r²SCAN run on NaAlGe₂O₆ (space group P2₁, monoclinic) finished: ρ = 2.85 g/cm^3, E_hull (compound itself excluded from the hull) = 40 meV/atom, cohesion energy = 5.16 eV per atom
PBE run on TiN on nitride planes Al·Al·Al·Al·Al·Al·Al·Al·Al on GaN at −2% strain, In in channel plane 3 (remark: planes in order from the GaN) finished: sheet carrier concentration = 21.6 10¹²/cm², min. buckling of a nitride atomic layer = 0.60 Å, electron gas depth = 5.95 Å, subband spacing = 1.13 eV